Simulation summary

platinum boride Pt2B (Pnnm, #58), (110) surface, Pt-terminated, with Pt and 2 B beneath | r²SCAN | work function: 5.00 eV